hydroxylated monoclinic HfO2(-111), with 2.3 terminal OH and 2.3 bridging OH per nm², F atom (bonded to C, and to Hf of the surface) of intact adsorbed CF2, coverage 0.76 per nm² by HSE06 ΔSCF on r²SCAN+rVV10 geometries (remark: its lab check passed, but had no case like this; at best metastable, as a reacted form is lower; a bond of the surface opens) => core-level F 1s binding energy (from the vacuum level of the adsorbate-free surface, calibrated to one measured line) 690.86 eV
hydroxylated cubic bixbyite In2O3(111) (3.4 bridging OH/nm²), F atom (in F5W; bonded to W; F-W 1.89 Å) of the adsorbed product of the step O-H* + WF6 → O-WF5* + HF, coverage = 0.56/nm2 by PBEsol ΔSCF on r²SCAN+rVV10 geometries (remark: its lab check passed, but had no case like this; the product may have lower forms; less sure, as electrons probably drifted into a level that the hole pulls down) => core-level F 1s binding energy (from the vacuum level of the adsorbate-free surface, calibrated to one measured line) 689.54 eV
clean rutile SnO2(110), F atom (in F5Mo; bonded to Mo, and to Sn of the surface) of reacted MoF6 (split into F5Mo (on O and Sn) and F (on Sn)), coverage = 0.78/nm2 by r²SCAN ΔSCF on r²SCAN+rVV10 geometries (remark: its lab check passed, but had no case like this; other products may be lower; less sure, as electrons probably drifted into a level that the hole pulls down) => core-level F 1s binding energy (from the vacuum level of the adsorbate-free surface, calibrated to one measured line) 692.04 eV
hydroxylated α-Al2O3(0001), with 15.3 bridging OH per nm², F atom (in a molecule with no bond to the surface; bonded to H; accepting 2 H bonds from O, donating an H bond to O) of intact adsorbed HF, coverage 0.73 per nm² by HSE06 ΔSCF on r²SCAN+rVV10 geometries (remark: its lab check passed, but had no case like this) => core-level F 1s binding energy (from the vacuum level of the adsorbate-free surface, calibrated to one measured line) 689.67 eV